We ran AM05 on a Li dopant on a Pd site in MgCu2-type BaPd2 (on 1 of 16 sublattice sites) (remark: doubtful) and found that its average DOS within approximately ±0.4 eV of the Fermi level is 0.332 states/eV per atom.

When a neutral W vacancy in WMoGe2Si2 (Cmmm) (36-site supercell) is calculated with r2SCAN, the average DOS within approximately ±0.4 eV of the Fermi level is 0.126 states/eV per atom.

We ran PBEsol on a neutral Si vacancy (site 1 of 4) in ordered PtGe0.375Si0.625 (Pm) (32-site supercell) and found that its average DOS within approximately ±0.4 eV of the Fermi level is 0.254 states/eV per atom.

When SiGe (Iba2) is calculated with revTPSS, the average DOS within approximately ±0.4 eV of the Fermi level is 0.145 states/eV per atom.

We ran PBE on a neutral N vacancy (next to 3 Nb and 3 Ta) in Ta2NbN3 (P-6m2) (24-site supercell) and found that its average DOS within approximately ±0.4 eV of the Fermi level is 0.255 states/eV per atom.

We ran PBE+D3(BJ) on a Cd dopant on an In site (next to 1 P and 3 Sb) in ordered InP0.5Sb0.5 (R3m) (12.5% Cd-doped) and found that its average DOS within approximately ±0.4 eV of the Fermi level is 0.178 states/eV per atom.

When a neutral Al vacancy (site 2 of 3) in ZrAl3 (C2/m) (32-site supercell) is calculated with PBE, the average DOS within approximately ±0.4 eV of the Fermi level is 0.324 states/eV per atom.

We ran r2SCAN on ordered Ta0.5Nb0.5S2 (P2/m) and found that its average DOS within approximately ±0.4 eV of the Fermi level is 0.482 states/eV per atom.

We ran optB88-vdW on a neutral W-on-Te antisite in NbWS2Te2 (P-6m2) (24-site supercell) and found that its average DOS within approximately ±0.4 eV of the Fermi level is 0.340 states/eV per atom.

When a B dopant on a Ge site (site 5 of 6) in ordered Ge1.5Si1.5C (Pmm2) (16.7% B-doped) is calculated with GFN1-xTB (tight binding), the average DOS within approximately ±0.4 eV of the Fermi level is 0.162 states/eV per atom.

When a (100)-oriented PtPdSi2 surface (Pmn2_1) (5.3 Å thick) is calculated with r2SCAN, the average DOS within approximately ±0.4 eV of the Fermi level is 0.414 states/eV per atom.

When a neutral Ti-on-Hf antisite (site 2 of 2) in Hf2ZrTiSi8 (Pm) (24-site supercell) is calculated with LDA, the average DOS within approximately ±0.4 eV of the Fermi level is 0.265 states/eV per atom.